First-principles data

GaMoO₂ (gallium molybdenum oxide) [P-6m2, No. 187] by r²SCAN → calculated band gap 0.00 eV
Ti₂SiN₄ [Cmmm, No. 65] by r²SCAN → calculated band gap 0.00 eV
CuBO₃ [R-3c, No. 167] by HSE06 → calculated band gap 2.27 eV
intermetallic AgGaSn₂Bi₄ [I4/mmm, No. 139] by r²SCAN+rVV10 → calculated band gap 0.00 eV
Tm₅OsTe₄ (thulium osmium telluride) [C2/m, No. 12] by r²SCAN+rVV10 (remark: 4f levels left out) → calculated band gap 0.00 eV
La₂ZnNiS₅ (lanthanum zinc nickel sulfide) [Pnma, No. 62] by r²SCAN+rVV10 → calculated band gap 1.08 eV
intermetallic NiPd₂CuAu₄ [P4/mmm, No. 123] by PBEsol → calculated band gap 0.00 eV
TbIrH₃ (terbium iridium hydride) [Cmcm, No. 63] by r²SCAN (remark: 4f levels left out) → calculated band gap 0.00 eV
Cs₃PrN₂ (cesium praseodymium nitride) [Ibam, No. 72] by r²SCAN (remark: 4f levels left out) → calculated band gap 0.00 eV
Ta2SbO7 [Cc] by r²SCAN+rVV10 → calculated band gap 2.28 eV
RhZrSbSe5 [Pnma] by r²SCAN+rVV10 → calculated band gap 0.00 eV
orthorhombic barium disilicide [Pnma, No. 62] by DD-RSH-CAM with spin-orbit coupling → calculated band gap 1.39 eV; vs measured: band gap = 1.3 eV (orthorhombic, BaSi2 type, 300 K, indirect; one of two listed values)
MnFeN (manganese iron nitride) [Pmn2₁, No. 31] by r²SCAN → calculated band gap 0.00 eV
HfTi₄As₃ (hafnium titanium arsenide) [Pnma, No. 62] by r²SCAN → calculated band gap 0.00 eV
Ti₂ON₂ [P1, No. 1] by an optimally tuned hybrid → calculated band gap 1.66 eV
Nb10Ge7 [P-31m] by r²SCAN → calculated band gap 0.00 eV